[DFT (PBEsol)] orthorhombic ZrTi2NbSi8 (zirconium titanium niobium silicide) [Amm2]: formation energy = -0.6 eV per atom